DFT results

Task: estimate the BEEF-vdW result for Cl$_4$GeRb$_2$ in C2/m.
Answer: volume 31.8 Å³/atom